NbW (space group Fd-3m, No. 227), (111) facet, t$_{film}$ = 11.1 Å by HSE06 (remark: doubtful: it includes the strain energy of another functional's geometry) → surface energy σ 3.24 J m⁻²
WNi$_2$ (space group Immm, No. 71), (110) facet, t$_{film}$ = 6.4 Å by PET-OMat-S (machine-learned potential) → surface energy σ 2.49 J m⁻²
TiWP$_2$ (space group P-3m1, No. 164), (10-10) facet, t$_{film}$ = 11.0 Å by HSE06 (remark: doubtful: it includes the strain energy of another functional's geometry) → surface energy σ 1.79 J m⁻²
AlSb (space group P42/mnm), (110) surface, 13.3 Å film by PBEsol → surface energy σ 0.65 J m⁻²
AgCu (space group Cmmm, No. 65), (001) facet, t$_{film}$ = 4.1 Å by PBEsol → surface energy σ 1.45 J m⁻²
Hf$_2$ZrC$_3$ (space group I4/mmm, No. 139), (110) facet, t$_{film}$ = 4.6 Å by r²SCAN+SOC (remark: doubtful: it includes the strain energy of another functional's geometry) → surface energy σ 1.89 J m⁻²
PtB (platinum monoboride) (space group P-3m1, No. 164), (11-20) facet, t$_{film}$ = 7.7 Å by r²SCAN+SOC (remark: doubtful: it includes the strain energy of another functional's geometry) → surface energy σ 1.91 J m⁻²
V3Rh7 (space group C2/m), (110) surface, 14.5 Å film by r²SCAN+rVV10 → surface energy σ 3.14 J m⁻²
HgZn$_3$Se$_4$ (space group P3m1, No. 156), (11-20) facet, t$_{film}$ = 8.1 Å by r²SCAN+SOC (remark: doubtful: it includes the strain energy of another functional's geometry) → surface energy σ 0.26 J m⁻²
HfZrSbAs (space group P-6m2, No. 187), (11-20) facet, t$_{film}$ = 7.7 Å by r2SCAN → surface energy σ 1.45 J m⁻²
Mg$_4$IrRhGe$_2$ (space group P-6m2, No. 187), (11-20) facet, t$_{film}$ = 4.3 Å by PBEsol → surface energy σ 1.26 J m⁻²
Cs$_2$ReFBr$_5$ (space group I4mm, No. 107), (100) facet, t$_{film}$ = 7.5 Å by SevenNet-l3i5 (machine-learned potential) (remark: not the ground state) → surface energy σ 0.03 J m⁻²
KAsSeO6 (space group P312), (11-20) surface, 4.8 Å film by HSE06 → surface energy σ 0.33 J m⁻²
InGa$_3$AsSb$_3$ (space group Cm, No. 8), (010) facet, t$_{film}$ = 5.5 Å by PBEsol → surface energy σ 0.28 J m⁻²
NiSn$_2$ (space group Pnma, No. 62), (100) facet, t$_{film}$ = 10.1 Å by r2SCAN → surface energy σ 0.84 J m⁻²
Sr$_3$Au$_2$Sn$_2$ (space group C2/m, No. 12), (001) facet, t$_{film}$ = 7.6 Å by PBEsol → surface energy σ 0.74 J m⁻²